Task: estimate the PET-OMAD-S (machine-learned potential) result for the (010) facet of Bi3SbSe3Te3 (space group Cm) (8.5 Å film).
Answer: surface energy 0.39 J/m2

Task: estimate the PET-MAD-S 1.6+D3(BJ) (machine-learned potential) result for the (0001) facet of phenacite-type germanium nitride (7.8 Å film).
Answer: surface energy 2.46 J/m2

Task: estimate the PET-OMAD-S (machine-learned potential) result for the (110) facet of ZrHfN2 (space group P4/mmm) (11.3 Å film).
Answer: surface energy 1.43 J/m2

Q: What does r²SCAN+SOC give for the (110) surface of OsRhAl2 (space group Fm-3m) (12.7 Å film) (remark: doubtful: it includes the strain energy of another functional's geometry)?
A: The surface energy is 2.53 J/m2.